Simulation summary

Rh4GaGe3 (R3) (constrained to the Fe4GaGe3 lattice) was studied in PBEsol, where its ⟨dNN⟩ equals 2.423 angstrom and its average nearest-neighbor distance at the 13-coordinate Rh site equals 2.640 angstrom.
Within HSE06, ordered MgSe0.5S0.5 (P-4m2) (-3% uniaxial deformation along [100], cell otherwise fixed) is found to have a ⟨dNN⟩ of 2.463 angstrom, a smallest first-neighbour distance of selenium of 2.526 angstrom and a maximum distance from Se to its first-shell neighbors of 2.534 angstrom.